First-principles data

| formula | system | functional | remark | mean bond length in cation layer 7 (counted from the face with the higher vacuum level) [Å] | mean bond length in cation layer 8 (counted from the face with the higher vacuum level) [Å] |
|---|---|---|---|---|---|
| a free-standing (001) film of 8 cation layers cut from tetragonal (P42/nmc) Hf0.5Zr0.5O2 | indexed on a 3.6 × 3.6 × 5.2 Å cell, Hf and Zr in alternate planes, with 2 H2O taken up on each face per 26 Å² cell | r²SCAN+rVV10 | not checked against measurements; it may have no barrier to the lower form; sensitive to the arrangement of H; only metastable | 2.148 | 2.150 |